First-principles data

Calculations on Ca₄CdF₁₀ (R3̄m) with r²SCAN yield a conduction-band effective mass parallel to the ab plane of 0.62 m_e.
With r2SCAN+rVV10, we obtain for C17H12N2 (P-1) an electron effective mass in a direction tilted 5 degrees from the a axis of 2.9 m_e, an electron effective mass at 10° from the b axis of 7.3 m_e and an effective electron mass at 4° to the ab-plane normal of 32 m_e.
Calculations on C₁₄H₁₂O₄S (Cc) with r2SCAN+rVV10 yield an electron effective mass along c of 3.7 m_e.
With r²SCAN, we obtain for In₃Rb₂ (I4/mmm) a conduction-band effective mass parallel to the ab plane of 0.081 m_e and an electron effective mass along c of 0.76 m_e.
With r²SCAN, we obtain for AgBS₂ (I4̄2d) a conduction-band effective mass parallel to the ab plane of 0.42 m_e and an electron effective mass along c of 0.33 m_e.
With r2SCAN+rVV10, we obtain for Ba₂GeO₂Te₂ (P2₁/m) an electron effective mass along c of 0.12 m_e, an electron effective mass m* parallel to the reciprocal axis a* of 0.92 m_e and an electron effective mass along the b axis of 0.99 m_e.
With r2SCAN+rVV10, we obtain for CaCl₄KRb (I4mm) a conduction-band effective mass parallel to the ab plane of 0.46 m_e and an electron effective mass along c of 0.49 m_e.
Calculations on AlO₄Ru (P2₁/c) with r²SCAN yield an electron effective mass along the b axis of 2.6 m_e, an electron effective mass at 3° from the c axis of 2.6 m_e and a m_n* at 3° to the bc-plane normal of 6.5 m_e.